Simulation summary

| formula | space group | functional | formation energy [eV atom⁻¹] | measured |
|---|---|---|---|---|
| LaTeF | Pnma, No. 62 | r²SCAN | -3.04 | - |
| Ag₂Se (silver selenide) | P6₃/mmc, No. 194 | GGA-PBE | 0.06 | Ag2Se (P212121): formation enthalpy -38 kJ/mol (298 K) |